Cu1 Pt2 [Cmcm], (001) surface plane, 7.7 Å film | r2SCAN | surface energy: 2.07 J/m2
LiVTiSe4 [Cm], (010) surface, 3.5 Å film | MACE-MPA-0 (machine-learned potential) | surface energy: 0.24 J/m2
Ba1 Br1 H1 O1 [Pnma], (010) surface plane, 10.8 Å film | SevenNet-l3i5 (machine-learned potential) | surface energy: 0.26 J/m2
Co1 Ni2 Se4 [C2/m], (001) surface plane, 15.9 Å film | HSEsol (remark: doubtful: it includes the strain energy of another functional's geometry) | surface energy: 1.02 J/m2
Au2 La8 Pt1 [C2/m], (110) surface plane, 5.0 Å film | BLYP (remark: doubtful: it includes the strain energy of another functional's geometry) | surface energy: 0.63 J/m2
Br2 Cs1 In1 [C2/c], (001) surface plane, 13.3 Å film | PET-OMAD-S (machine-learned potential) | surface energy: 0.05 J/m2
Sc2RuCo [Fm-3m], (110) surface, 6.6 Å film | WC (remark: doubtful: it includes the strain energy of another functional's geometry) | surface energy: 2.12 J/m2
Ga1 Mg1 Pd2 [Fm-3m], (110) surface plane, 8.7 Å film | CHGNet 0.3.0 (machine-learned potential) | surface energy: 0.44 J/m2
Co1 Cu1 Pd1 Sn1 [P3m1], (11-20) surface plane, 5.8 Å film | PBEsol | surface energy: 0.53 J/m2
Cs2AgVS4 [Fddd], (010) surface, 13.9 Å film | PET-OMAD-S+D3(BJ) (machine-learned potential) | surface energy: 0.43 J/m2
Cu5 Rh1 [R32], (10-10) surface plane, 3.8 Å film | PBEsol | surface energy: 2.08 J/m2
Al1 In3 Sb4 [P3m1], (11-20) surface plane, 9.1 Å film | PBEsol | surface energy: 0.39 J/m2
Ca3 Cu4 Si2 [C2/m], (010) surface plane, 4.0 Å film | PBEsol | surface energy: 1.10 J/m2
Ru1 Si2 Sr1 [P2<sub>1</sub>/m], (100) surface plane, 9.0 Å film | PET-OMAD-S (machine-learned potential) | surface energy: 1.05 J/m2
strontium lanthanum gallate [I4mm], (100) surface plane, 7.7 Å film | HSE12 (remark: doubtful: it includes the strain energy of another functional's geometry) | surface energy: 1.09 J/m2
TiCuSn4 [P4/mcc], (101) surface, 8.4 Å film | HSE06 (remark: doubtful: it includes the strain energy of another functional's geometry) | surface energy: 0.64 J/m2
Pd1 Sn1 U1 [P6<sub>3</sub>/mmc], (10-10) surface plane, 12.8 Å film | PET-OMat-S (machine-learned potential) | surface energy: 1.04 J/m2
Al2 La1 Pt3 [Cmcm], (110) surface plane, 12.7 Å film | r2SCAN | surface energy: 1.58 J/m2
Ag1 Au2 Mg2 [P4/mbm], (101) surface plane, 11.9 Å film | r2SCAN | surface energy: 0.97 J/m2
Ni1 Pb1 Th1 [F-43m], (110) surface plane, 7.0 Å film | PBEsol | surface energy: 1.42 J/m2
Pd4 Si1 [P4/nbm], (101) surface plane, 9.1 Å film | HSE06 (remark: doubtful: it includes the strain energy of another functional's geometry) | surface energy: 1.38 J/m2
Ag1 Au2 Mn1 [I-4m2], (100) surface plane, 4.0 Å film | PBEsol | surface energy: 1.34 J/m2
YRuSi [P4/nmm], (100) surface, 10.4 Å film | r2SCAN+SOC (remark: doubtful: it includes the strain energy of another functional's geometry) | surface energy: 1.81 J/m2
Au2 Pd1 Ti1 [Pmmn], (100) surface plane, 9.4 Å film | PBEsol | surface energy: 1.51 J/m2